Calculated properties

formula & symmetry & method & result \\
\hline
Fe4Pt & I4/m & DFT (PBEsol) & calculated bandgap 0.00 eV \\
barium lead scandium oxide (BaPb$_2$Sc$_4$O$_9$) & R-3m, #166 & mBEEF & V/N 14.4 A^3/atom \\